Computed values

SrTa2S4 (strontium tantalum sulfide) (Pmm2, #25) / r2SCAN / net moment: 0.00 μB/atom
NiZr2N2 (I4/mmm) / r2SCAN / net moment: 0.00 μB/atom
Na2PdPtH6 (Fm-3m) / r2SCAN / net moment: 0.00 μB/atom
Zr2HIBr5 (Pm, #6) / optB86b-vdW / net moment: 0.00 μB/atom
Li-Ga-Al compound LiGa2Al (P4/mmm, #123) / PBEsol / net moment: 0.00 μB/atom
antifluorite Li2Te / r2SCAN / net moment: 0.00 μB/atom
Ir3Y3SiP2 (P-62m, #189) / r2SCAN / net moment: 0.00 μB/atom
PbAgSF (P4/nmm, #129) / r2SCAN+rVV10 / net moment: 0.00 μB/atom
LaMnH9 (lanthanum manganese hydride) (P-6m2, #187) / PBEsol / net moment: 0.08 μB/atom
LiRh2Si (lithium rhodium silicide) (Fm-3m, #225) / r2SCAN / net moment: 0.00 μB/atom
Ag3TeBr (R3, #146) / r2SCAN+rVV10 / net moment: 0.00 μB/atom
LuCuSi (lutetium copper silicide) (P63mc, #186) / PBEsol / net moment: 0.00 μB/atom
YCuTe2 (yttrium copper telluride) (P63mc, #186) / HSE06+D3 / net moment: 0.00 μB/atom
Y2CBi (P63/mmc, #194) / r2SCAN / net moment: 0.00 μB/atom
Cs2Cd2W3O12 (cesium cadmium tungsten oxide) (R3, #146) / r2SCAN / net moment: 0.00 μB/atom
TlI2 (thallium iodide) (P-1, #2) / r2SCAN+rVV10 / net moment: 0.00 μB/atom